DFT results

compound, system, theory, remark, core-level B 1s binding-energy shift (relative to B bonded to 4 H and B in gaseous B2H6) [eV], initial-state part of the B 1s shift (relative to B bonded to 4 H and B in gaseous B2H6) [eV], final-state (screening) part of the B 1s shift (relative to B bonded to 4 H and B in gaseous B2H6) [eV]
beta-Ga2O3 (010) (clean surface), "B atom (in B2H5; bonded to 3 H and B, and to O of the surface) of reacted B2H6 (split into B2H5 (on O) and H (on Ga)), 0.73 nm⁻² coverage", r2SCAN ΔSCF on r2SCAN+rVV10 geometries, "not checked against measurements; the surface is metastable, as it has a lower form; other products may be lower", 0.60, 1.93, -1.33